First-principles data

DFT-LDA predicts that the Ni-Ru compound NiRu in #166 has a density of states within about 0.2 eV of the Fermi level of 1.446 states/eV per atom and a mean Fermi velocity of 3.187 10⁵ m/s.

GGA-PBE gives niobium aluminum nitride (Nb4AlN5) in #12 (-2% isotropic strain within the (100) plane) a density of states within about 0.2 eV of the Fermi level of 0.339 states/eV per atom and a mean in-plane stress, positive in tension of -7.946 GPa.